{"compound": "Cs2Pd3PtSe6", "space_group": "R-3m", "system": "start: r²SCAN, carriers: electrons", "method": "G0W0 from r²SCAN", "electron effective mass m* from single-shot GW along the axis of smallest mass [m_e]": 0.56, "G₀W₀ conduction-band effective mass in the heavy-mass direction [m_e]": 1.84, "assured G0W0 electron DOS effective mass [m_e]": 2.21, "N_v*K* (electrons, G_0W_0)": 5.3, "assured n-type complexity factor calculated with G0W0": 5.3}